Computed values

crystal & symmetry & system & theory & remark & result \\
\hline
α-cristobalite SiO2(101) with 4.9 single silanols per nm² & - & adsorbed product of the step O-Mo(NtBu)2(NMe2)* → O-Mo(NtBu)(NMe2)(NH)* + Me2C=CH2 (earlier: Mo(NtBu)2(NMe2)2 binds at O-H and loses NMe2 as HNMe2), coverage 0.61 per nm² & r²SCAN on r²SCAN+rVV10 geometries & the product may have lower forms & shift of the vacuum level by the adsorbate (relative to the adsorbate-free surface) -0.70 eV \\
HfO$_{2}$ in the amorphous state & - & reaction Hf-O + HBr → Hf-Br + H-O of one molecule with one Hf-O bond, at one 2.17 Å bond picked for a low transition state, with the attacked Hf bonded to 7 O, and the leaving O to 4 Hf at angles of 101°, 106° and 130° to the bond, before the molecule comes & r²SCAN+rVV10 & a learned potential made the glass & Bader charge of the attacked Hf 2.66 e; Bader charge of the leaving O -1.31 e \\
interstitial oxygen in amorphous InGaZnO$_{4}$ & - & at a site where it rests at charge 0 as a peroxide ion, with O bonded to Ga at 1.85 Å, In at 2.28 Å, In at 2.29 Å, and O bonded to Zn at 1.96 Å, In at 2.22 Å & DD-PBE0 & a learned potential made the glass; not checked against measurements, and a related check on crystals missed; a single hole may be bound too weakly; one site in one model & transition level below conduction band (0/-1) 0.95 eV; transition level below conduction band (-1/-2) 1.89 eV; transition level above valence band (0/-1) 2.47 eV; transition level above valence band (-1/-2) 1.53 eV \\
C$_{2}$H$_{4}$ adsorbed on the clean Mo(110) surface & - & coverage 0.89 per nm², reacted: split into C2H2 (on Mo) and 2 × H (on Mo), 2 C-H bonds opened & rev-vdW-DF2 & the same calculation in r2SCAN+rVV10 missed its lab check; other products may be lower & reactive adsorption energy from the gas (negative if exothermic) -3.00 eV \\
Al$_{0.25}$Ga$_{0.75}$N(0001):H & - & reaction H* + H* → H2(g) (recombinative desorption) at two neighbouring top atoms (Ga-H and Ga-H), H on 3 of every 4 surface atoms, 1.04 nm² slab cell & r²SCAN+rVV10 & one random arrangement of the alloy & zero-point correction to the activation barrier -0.09 eV; zero-point correction to the reaction energy (to the separated products) -0.15 eV \\
hydroxylated m-ZrO$_{2}$(-111) at a bridging OH coverage of 4.5 nm⁻² & - & O atom (in C7H12NOZr; bonded to H and Zr, and to Zr of the surface) of the adsorbed product of the step O-Zr(C5H5)(NMe2)2* + H2O → O-Zr(C5H5)(NMe2)(OH)* + HNMe2 (earlier: ZrCp(NMe2)3 binds at O-H and loses NMe2 as HNMe2), adsorbed at an areal density of 0.75/nm² & r²SCAN ΔSCF on r²SCAN+rVV10 geometries & not checked against measurements; the product may have lower forms & core-level O 1s binding-energy shift (relative to O bonded to 2 H in gaseous H2O) -3.24 eV; initial-state part of the O 1s shift (relative to O bonded to 2 H in gaseous H2O) 0.17 eV; final-state (screening) part of the O 1s shift (relative to O bonded to 2 H in gaseous H2O) -3.41 eV \\
amorphous Si3N4 with 4.3 NH2 and 4.3 NH per nm² & - & triethylaluminium adsorbed, 1.16 nm² cell & rev-vdW-DF2//r²SCAN+rVV10 & not checked against measurements; one patch of a glass that a learned potential made; the slab has a lower form & molecular adsorption energy (negative if bound) -1.62 eV \\
grain boundary self-diffusion along the (11-21)[1-100] symmetric tilt boundary in hcp Ru & - & - & RPBE & the same calculation in r2SCAN missed its lab check & formation energy of the Ru vacancy 1.83 eV; formation energy of the Ru self-interstitial 5.82 eV \\
C$_{2}$H$_{2}$ on the mixed hafnium/nitrogen-terminated HfN (100) surface & - & - & detailed balance with unit sticking on rev-vdW-DF2 & this method missed its lab check on binding energies; the program warned about an electronic state & log10 of the desorption rate constant in s⁻¹ (200 °C) -2.4; log10 of the desorption rate constant in s⁻¹ (300 °C) 0.9; log10 of the desorption rate constant in s⁻¹ (400 °C) 3.1 \\
restructured pre-fluorinated w-ZnO(10-10) carrying F, after O-to-F exchange of 0.7 O nm⁻² at 2 F per O removed & - & removal of one surface atom as ZnF2(g), 1.34 nm² surface cell & rev-vdW-DF2//r²SCAN+rVV10 & not checked against measurements; a rebuilt layer, which a real surface needn't reach; an upper bound & removal energy (at the easiest site found, with any ligands taken from the surface) 2.69 eV \\
gas-phase dissociation IrCp(C2Me2)(CO) → IrCp(C2Me2) + CO & - & C2Me2: 2-butyne & PBE0-D3(BJ)//ωB97X-D3(BJ) & not checked against measurements & bond dissociation energy at 0 K 1.28 eV \\
Si(111), with one H on each top Si atom & - & etch step H2O2(g) → H2O (near the surface, with no covalent bond to it) + O (on its neighbour Si and the site's own Si), with the surface's Si-Si (the named bond) parted (the first reaction of H2O2 near the Si-Si back bond of (*Si)3SiH), 1.15 nm² cell & HSE06-D3(BJ)//r²SCAN+rVV10 with a ωB97M-V cluster correction & not checked against measurements & adsorption energy before reaction (negative if bound) -0.18 eV; reaction energy (from the separated reactants to the product) -4.70 eV \\
amorphous Ga-Zn-O with Ga:Zn = 1:2 & - & O atom (bonded to 2 Ga and 1 Zn; 3.50 Å from the defect) at interstitial H (charge -1; as a hydroxyl; nearest metals Zn at 2.4 Å, Ga at 2.4 Å, Zn at 2.4 Å, Zn at 2.7 Å and Zn at 2.7 Å) & r2SCAN & such values missed their lab check; a learned potential made the glass; metals trap two of the electrons, and in HSE06 such forms are almost never as stable as charge +1 & quadrupole coupling C_Q of ¹⁷O 4.97 MHz; field-gradient asymmetry η 0.67 \\
isolated system of one neutral beryllium atom and one neutral zinc atom & - & lowest-energy electronic solution found & scalar-relativistic r²SCAN & - & highest occupied orbital energy (2.4 Å apart) -4.66 eV \\
TiN(111), with a full layer of O in the places of the next N, and H on one O in three & - & C atom (in C5H9N2, which has no bond to the surface; bonded to H, C and N; one of 2 alike) of reacted 1,3-dimethylimidazol-2-ylidene (turned into C5H9N2 (with H from the slab, with no bond to the surface)), coverage 1.08 per nm² & r²SCAN on r²SCAN+rVV10 geometries & an idealized termination; other products may be lower; the hole is probably overscreened in this small cell; a charge-transfer final state, so the main line may lie higher & Bader charge of C (with the core hole, counting its charge) -0.80 e; adsorbate's gain of Bader electrons with the core hole (which overstates the charge transfer) 0.93 \\
dissociation of adsorbed CH$_{3}$NCH into adsorbed CH$_{2}$NCH and adsorbed H on the Ru/Si-terminated (110) surface of CsCl-type RuSi & - & - & harmonic transition-state theory on r²SCAN+rVV10//rev-vdW-DF2 & the same calculation in rev-vdW-DF2 missed its lab check on barriers & log10 of the forward rate constant in s⁻¹ (200 °C) 0.6; log10 of the forward rate constant in s⁻¹ (300 °C) 2.5; log10 of the forward rate constant in s⁻¹ (400 °C) 3.9; log10 of the backward rate constant in s⁻¹ (300 °C, per site at unit coverages) 7.4 \\
amorphous In-Ga-Zn oxide (In:Ga:Zn = 5:1:6) & - & Zn atom (bonded to 4 O; 3.05 Å from the defect) at an O vacancy (charge +2; the missing O was bonded to 2 In and 1 Zn; nearest metals Zn at 2.1 Å, In at 2.4 Å, In at 2.4 Å, Zn at 3.0 Å and In at 3.3 Å) & r2SCAN & such values missed their lab check; a learned potential made the glass; includes a lasting rearrangement of the glass & quadrupole coupling C_Q of ⁶⁷Zn 7.8 MHz; field-gradient asymmetry η 0.80 \\
orthorhombic Hf$_{0.5}$Zr$_{0.5}$O$_{2}$ thin film between (111)-oriented TiN electrodes, with 5.6 additional oxygen atoms per square nanometer & - & O atom (bonded to 1 B at 1.49 Å, 3 Hf at 2.17 to 2.27 Å and 1 Zr at 2.65 Å; bonded to the added B; 2.6 Å into the orthorhombic Hf0.5Zr0.5O2 from the electrode's outer plane that the polarization points towards) at interstitial B (1.6 Å into the orthorhombic Hf0.5Zr0.5O2 from the electrode's outer plane that the polarization points towards) in a stack & r²SCAN ΔSCF & atoms' shifts narrowly missed their lab check; one small model of the interface; the oxide has a head-to-head domain wall; includes a wider rearrangement of the stack; atoms move off their sites; the shift's zero is unsure by a few tenths of an eV & core-level O 1s binding-energy shift (relative to the mean line 3 to 5.5 Å from the metal in the orthorhombic Hf0.5Zr0.5O2 without the defect) 0.32 eV \\
amorphous phase of In-Ga-Zn-O with 2:1:1 cation stoichiometry & - & O atom (bonded to 3 In and 1 Ga; 2.76 Å from the defect) at interstitial H (charge +1; as a hydroxyl; nearest metals Zn at 2.3 Å, In at 2.6 Å, In at 2.7 Å, In at 2.9 Å and In at 2.9 Å) & HSE06 on r²SCAN geometries & such values missed their lab check; a learned potential made the glass & quadrupole coupling C_Q of ¹⁷O -2.45 MHz \\
SiCl$_{3}$I* → SiCl$_{2}$I* + Cl* on the Si-terminated (10-11) surface of hexagonal MoSi$_{2}$ & - & - & RPBE//rev-vdW-DF2 & not checked against measurements; the surface itself rearranges & reaction energy (each species adsorbed separately) -0.39 eV \\
the aqueous oxidation of the Ge-Si bond of Ge(SiH3)(OH)2-SiH3 (a cluster model of SiGe) by H2O2 & - & 1 further explicit water, etchant at 1 mol/L, multistep oxidation & ωB97M-V/SMD//B3LYP-D4 & this method missed its lab check & Gibbs energy of the product complex relative to the separated reactants (25 °C) -441.5 kJ/mol \\
LaIr$_{2}$Si$_{2}$ & No. 139 & r²SCAN geometry & PBEsol & - & product ρλ of resistivity and mean free path (constant mean free path, along a) 26.1 ×10⁻¹⁶ Ω m²; product ρλ of resistivity and mean free path (constant mean free path, along c) 11.6 ×10⁻¹⁶ Ω m²; product ρλ of resistivity and mean free path (constant mean free path, from the conductivity's mean over directions) 18.4 ×10⁻¹⁶ Ω m² \\
Si$_{0.5}$Ge$_{0.5}$(100)-2×1 capped with one Cl per dimer atom & - & etch step (*Si)SiCl3 + *Ge-Cl → *Si-*Ge + SiCl4(g), where the two that stay were already bonded before the step (SiCl4 leaving, with a neighbour's Cl; once the site has reacted with 2 HCl), 1.22 nm² surface cell & RPBE//r²SCAN+rVV10 & not checked against measurements; includes the strain of a crowded layer; one random arrangement of the alloy & reaction energy (to the adsorbed products, before desorption) -0.84 eV \\
the gas-phase dissociation SiCl2(NCMe)⁺ → SiCl2⁺ + MeCN & - & NCMe: acetonitrile & ωB97M-V//ωB97X-D3(BJ) & not checked against measurements & dissociation energy at 0 K 2.55 eV \\